Calculated properties

- Al3CoAg2 [#156]: EAM (force field) (remark: doubtful: it relaxed to a cell whose proportions differ from the given one's by over 8%) wavenumber of the lowest-lying optical phonon at the Brillouin zone centre (negative if imaginary) 36.86 cm^-1
- W2Co3Al3 [P4mm]: EAM (force field) (remark: doubtful: it relaxed to a cell whose proportions differ from the given one's by over 8%) wavenumber of the lowest-lying optical phonon at the Brillouin zone centre (negative if imaginary) 102.9 cm^-1
- Al6WNb [#65]: PET-OMAD-S (machine-learned potential) wavenumber of the lowest-lying optical phonon at the Brillouin zone centre (negative if imaginary) -58.58 cm^-1
- Pt2Nb [#227]: HSE06 wavenumber of the lowest-lying optical phonon at the Brillouin zone centre (negative if imaginary) -69.04 cm^-1
- Zn4CsP2As [#123]: LDA wavenumber of the lowest-lying optical phonon at the Brillouin zone centre (negative if imaginary) 38.78 cm^-1
- Cu2Au2La [#139]: PBEsol wavenumber of the lowest-lying optical phonon at the Brillouin zone centre (negative if imaginary) 47.33 cm^-1
- Ni4PtFe [#65]: EAM (force field) wavenumber of the lowest-lying optical phonon at the Brillouin zone centre (negative if imaginary) 133.1 cm^-1
- Ga2GdSb [#123]: SevenNet-l3i5 (machine-learned potential) wavenumber of the lowest-lying optical phonon at the Brillouin zone centre (negative if imaginary) 50.48 cm^-1
- SnGe3SSe3 [#107]: MACE-MPA-0 (machine-learned potential) wavenumber of the lowest-lying optical phonon at the Brillouin zone centre (negative if imaginary) -120.7 cm^-1
- Ga3CuAgNi3 [#25]: SevenNet-0 (machine-learned potential) wavenumber of the lowest-lying optical phonon at the Brillouin zone centre (negative if imaginary) 41.62 cm^-1
- yttrium fluoroselenide [#12]: rev-vdW-DF2 wavenumber of the lowest-lying optical phonon at the Brillouin zone centre (negative if imaginary) 72.96 cm^-1
- V3Si2C2N3 [#160]: SevenNet-l3i5 (machine-learned potential) wavenumber of the lowest-lying optical phonon at the Brillouin zone centre (negative if imaginary) -328.5 cm^-1
- YCaSe2 [#166]: SevenNet-l3i5 (machine-learned potential) wavenumber of the lowest-lying optical phonon at the Brillouin zone centre (negative if imaginary) 119.5 cm^-1
- Sn2PbCaO6 [#225]: SevenNet-l3i5 (machine-learned potential) wavenumber of the lowest-lying optical phonon at the Brillouin zone centre (negative if imaginary) -215.4 cm^-1
- Ta4Si3P [#166]: PET-MAD-S 1.6 (machine-learned potential) wavenumber of the lowest-lying optical phonon at the Brillouin zone centre (negative if imaginary) 60.99 cm^-1
- CaOsCoC2 [I-4m2]: PBEsol wavenumber of the lowest-lying optical phonon at the Brillouin zone centre (negative if imaginary) 91.00 cm^-1